We ran r2SCAN+rVV10 on tetragonal ZrO2:Y,Ta (P42/nmc, 6.25% Y and 6.25% Ta relative to all cations) (stress-free, one quasi-random Zr28Y2Ta2O64 cell) and found that its mean Born charge of yttrium is 4.02 e, its mean Born charge of zirconium is 5.45 e, its mean Born charge of tantalum is 6.17 e and its mean Born charge of oxygen is -2.70 e.
We ran r2SCAN+rVV10 on Hf0.5Zr0.5O2:Y,P (9.38 and 9.38 cat%, respectively) in the monoclinic P21/c phase (stress-free, one quasi-random Hf13Zr13Y3P3O64 cell) (remark: a more distorted form of the stress-free monoclinic phase is lower) and found that its mean Born charge of yttrium is 3.93 e, its mean Born charge of hafnium is 5.08 e, its mean Born charge of zirconium is 5.23 e, its mean Born charge of phosphorus is 4.54 e and its mean Born charge of oxygen is -2.49 e.
We ran r2SCAN+rVV10 on Y,Gd-codoped polar orthorhombic (Pca2_1) Hf0.5Zr0.5O2 with Y on 3.12% and Gd on 3.12% of the cation sites and compensating vacancies on 1.56% of the O sites (stress-free, one quasi-random Hf15Zr15YGdO63 cell) and found that its mean Born charge of yttrium is 3.99 e, its mean Born charge of hafnium is 5.22 e, its mean Born charge of zirconium is 5.29 e, its mean Born charge of gadolinium is 4.02 e and its mean Born charge of oxygen is -2.63 e.
When yttrium-doped Hf0.5Zr0.5O2, monoclinic P21/c polymorph, 6.25% cation-site substitution, 1.56% of O sites vacant as compensation (clamped to the polar phase's (001) plane at +1% biaxial strain, in its own lowest orientation, one quasi-random Hf15Zr15Y2O63 cell) is calculated with r2SCAN+rVV10, the mean Born charge of yttrium is 3.91 e, the mean Born charge of hafnium is 5.13 e, the mean Born charge of zirconium is 5.21 e and the mean Born charge of oxygen is -2.59 e.
We ran r2SCAN+rVV10 on HfO2:Y,Ta (3.12 and 3.12 cat%, respectively) in the monoclinic P21/c phase (stress-free, one quasi-random Hf30YTaO64 cell) and found that its mean Born charge of yttrium is 3.94 e, its mean Born charge of hafnium is 5.14 e, its mean Born charge of tantalum is 6.16 e and its mean Born charge of oxygen is -2.57 e.
When tetragonal (P42/nmc) HfO2 with Y on 3.12% of the cation sites, Gd on 3.12% of the cation sites and compensating vacancies on 1.56% of the O sites (stress-free, one quasi-random Hf30YGdO63 cell) is calculated with r2SCAN+rVV10, the mean Born charge of yttrium is 3.96 e, the mean Born charge of hafnium is 5.25 e, the mean Born charge of gadolinium is 4.04 e and the mean Born charge of oxygen is -2.63 e.
We ran r2SCAN+rVV10 on tetragonal (P42/nmc) ZrO2 with Y on 6.25% of the cation sites, Si on 3.12% of the cation sites and compensating vacancies on 1.56% of the O sites (stress-free, one quasi-random Zr29Y2SiO63 cell) and found that its mean Born charge of yttrium is 3.99 e, its mean Born charge of zirconium is 5.40 e, its mean Born charge of silicon is 3.35 e and its mean Born charge of oxygen is -2.67 e.
When polar orthorhombic (Pca21) HfO2 with Y on 12.5% of the cation sites and compensating vacancies on 3.12% of the O sites, with the dopants filling adjacent cation planes in turn, normal to the polar phase's c axis (stress-free, Hf28Y4O62 cell) is calculated with r2SCAN+rVV10 (remark: a more distorted form of the stress-free polar phase is lower), the mean Born charge of yttrium is 3.95 e, the mean Born charge of hafnium is 5.14 e and the mean Born charge of oxygen is -2.58 e.
We ran r2SCAN+rVV10 on vacancy-compensated Y-doped Pca2₁ ZrO2, Y on 6.25% of cation sites and vacancies on 1.56% of O sites (stress-free, one quasi-random Zr30Y2O63 cell) and found that its mean Born charge of yttrium is 3.99 e, its mean Born charge of zirconium is 5.34 e and its mean Born charge of oxygen is -2.67 e.
When yttrium-doped HfO2, monoclinic P21/c polymorph, 12.5% cation-site substitution, 3.12% of O sites vacant as compensation (stress-free, one quasi-random Hf28Y4O62 cell) is calculated with r2SCAN+rVV10, the mean Born charge of yttrium is 3.91 e, the mean Born charge of hafnium is 5.06 e and the mean Born charge of oxygen is -2.54 e.
When polar orthorhombic (Pca21) ZrO2 with Y on 12.5% of the cation sites and compensating vacancies on 3.12% of the O sites, with the dopants filling adjacent cation planes in turn, normal to the polar phase's b axis (stress-free, Zr28Y4O62 cell) is calculated with r2SCAN+rVV10 (remark: the polar phase is strongly distorted), the mean Born charge of yttrium is 4.02 e, the mean Born charge of zirconium is 5.30 e and the mean Born charge of oxygen is -2.65 e.
When yttrium-doped HfO2, monoclinic P21/c polymorph, 6.25% cation-site substitution, 1.56% of O sites vacant as compensation (clamped to the polar phase's (001) plane at +2% biaxial strain, in its own lowest orientation, one quasi-random Hf30Y2O63 cell) is calculated with r2SCAN+rVV10, the mean Born charge of yttrium is 3.91 e, the mean Born charge of hafnium is 5.10 e and the mean Born charge of oxygen is -2.56 e.
We ran r2SCAN+rVV10 on ZrO2 in the polar orthorhombic Pca2_1 structure with Y replacing 6.25% of the cations and O vacancies on 1.56% (compensating) and 1.56% (uncompensated) of the O sites (stress-free, one quasi-random Zr30Y2O62 cell) and found that its mean Born charge of yttrium is 4.06 e, its mean Born charge of zirconium is 5.29 e and its mean Born charge of oxygen is -2.69 e.
When Y-doped, O-deficient tetragonal Hf0.5Zr0.5O2 (P42/nmc) with Y on 12.5% of cation sites and compensating vacancies on 3.12% of O sites (clamped to the polar phase's (001) plane at 0% biaxial strain, in its own lowest orientation, one quasi-random Hf14Zr14Y4O62 cell) is calculated with r2SCAN+rVV10 (remark: the tetragonal cell is distorted, and is tetragonal only on average), the mean Born charge of yttrium is 3.94 e, the mean Born charge of hafnium is 5.20 e, the mean Born charge of zirconium is 5.30 e and the mean Born charge of oxygen is -2.63 e.
When tetragonal (P42/nmc) Hf0.5Zr0.5O2 with Y on 6.25% of the cation sites and Ta on 6.25% of the cation sites (clamped to the polar phase's (001) plane at 0% biaxial strain, in its own lowest orientation, one quasi-random Hf14Zr14Y2Ta2O64 cell) is calculated with r2SCAN+rVV10, the mean Born charge of yttrium is 4.00 e, the mean Born charge of hafnium is 5.30 e, the mean Born charge of zirconium is 5.40 e, the mean Born charge of tantalum is 6.16 e and the mean Born charge of oxygen is -2.66 e.
When tetragonal (P42/nmc) HfO2 with Y on 6.25% of the cation sites, Ti on 3.12% of the cation sites and compensating vacancies on 1.56% of the O sites (stress-free, one quasi-random Hf29Y2TiO63 cell) is calculated with r2SCAN+rVV10, the mean Born charge of yttrium is 3.99 e, the mean Born charge of hafnium is 5.24 e, the mean Born charge of titanium is 4.86 e and the mean Born charge of oxygen is -2.61 e.